Simulation summary

- Ga4IrRhLa2 (Amm2): r²SCAN Ir 5d electron count per atom (filled states) 8.0, occupied Ir 5d band centre relative to EF -2.86 eV, Ga 4s electron count per atom (filled states) 1.1, occupied Ga 4s band centre relative to EF -6.68 eV, Ga 4p electron count per atom (filled states) 2.0, occupied Ga 4p band centre relative to EF -2.97 eV
- Ga4MgBa2Ge3 (P-4m2): r²SCAN Ge 4s electron count per atom (filled states) 1.4, occupied Ge 4s band centre relative to EF -8.70 eV, Ge 4p electron count per atom (filled states) 3.0, occupied Ge 4p band centre relative to EF -3.43 eV
- Sr2SnSbSe5 (Cmc21): r²SCAN+rVV10 Sn 5s electron count per atom (filled states) 1.5, occupied Sn 5s band centre relative to EF -8.06 eV, Sn 5p electron count per atom (filled states) 2.1, Sb 5s electron count per atom (filled states) 1.9, occupied Sb 5s band centre relative to EF -9.31 eV, Sb 5p electron count per atom (filled states) 2.5
- GdCmV2O8 (I-4m2): r²SCAN Cm 5f PDOS per atom integrated over occupied states 7.1, ε_5f − E_VBM (Cm, occupied states) -0.44 eV, V 3d electron count per atom (filled states) 2.9, centre of gravity of the occupied V 3d states with respect to the top of the valence band -3.73 eV, O 2p electron count per atom (filled states) 4.8, centre of gravity of the occupied O 2p states with respect to the top of the valence band -2.70 eV
- Nb2RuPd6 (C2/m): r²SCAN Nb 4d electron count per atom (filled states) 4.0, occupied Nb 4d band centre relative to EF -3.09 eV, Ru 4d electron count per atom (filled states) 7.3, occupied Ru 4d band centre relative to EF -2.63 eV, Pd 4d electron count per atom (filled states) 9.2, occupied Pd 4d band centre relative to EF -3.30 eV
- Ga2InTe4 (I-42m): r²SCAN+rVV10 In 5s electron count per atom (filled states) 1.1, occupied In 5s band centre relative to EF -7.24 eV, In 5p electron count per atom (filled states) 1.7, Ga 4s electron count per atom (filled states) 1.3, occupied Ga 4s band centre relative to EF -7.30 eV, Ga 4p electron count per atom (filled states) 1.8
- Ca2Ag3Zn4 (Fmmm): r²SCAN Ag 4d electron count per atom (filled states) 9.9, occupied Ag 4d band centre relative to EF -5.25 eV, Zn 3d electron count per atom (filled states) 10, occupied Zn 3d band centre relative to EF -7.49 eV
- C4H2CsN3O4 (P2_1/c): r²SCAN+rVV10 Cs 5p electron count per atom (filled states) 6.0, centre of gravity of the occupied Cs 5p states with respect to the top of the valence band -5.50 eV, C 2p electron count per atom (filled states) 2.3, centre of gravity of the occupied C 2p states with respect to the top of the valence band -5.65 eV, O 2p electron count per atom (filled states) 4.7, centre of gravity of the occupied O 2p states with respect to the top of the valence band -2.84 eV